rhombohedral NiMgF6 [#148], hole transport by HSE06+SOC (remark: The holes are so heavy that they may hop rather than move in bands, which the calculation assumes) → thermopower at 300 K for a doping level of 1e+18 cm⁻³ 862 uV/K, thermopower at 300 K for a doping level of 1e+19 cm⁻³ 663 uV/K, thermopower at 300 K for a doping level of 1e+20 cm⁻³ 465 uV/K, thermopower at 300 K for a doping level of 1e+21 cm⁻³ 265 uV/K
orthorhombic Al2BaSi2 [#63], hole transport by r2SCAN+SOC (remark: The undoped crystal's own electrons and holes change the coefficient by 10 μV/K or more up to 10²¹ per cm³ at 300 K, up to 10²¹ at 600 K and up to 10²¹ at 900 K, and the second set's often at heavier doping and lower temperature too. Those values, of which some even have their sign reversed, hang on the overlap, and on giving electrons and holes the same relaxation time. r2SCAN can close a real gap) → thermopower at 300 K for a doping level of 1e+18 cm⁻³ -6 uV/K, thermopower at 300 K for a doping level of 1e+19 cm⁻³ -6 uV/K, thermopower at 300 K for a doping level of 1e+21 cm⁻³ 5 uV/K
8H-ZnS, hole transport by r2SCAN+SOC → thermopower at 300 K for a doping level of 1e+19 cm⁻³ 363 uV/K
orthorhombic Pd3Sr2P3 [#71], hole transport by r2SCAN+SOC (remark: The undoped crystal's own electrons and holes change the coefficient by 10 μV/K or more up to 10²¹ per cm³ at 300 K, up to 10²¹ at 600 K and up to 10²¹ at 900 K, and the second set's often at heavier doping and lower temperature too. Those values, of which some even have their sign reversed, hang on the overlap, and on giving electrons and holes the same relaxation time. r2SCAN can close a real gap) → thermopower at 300 K for a doping level of 1e+18 cm⁻³ 0 uV/K, thermopower at 300 K for a doping level of 1e+19 cm⁻³ 0 uV/K, thermopower at 300 K for a doping level of 1e+20 cm⁻³ 0 uV/K, thermopower at 300 K for a doping level of 1e+21 cm⁻³ 1 uV/K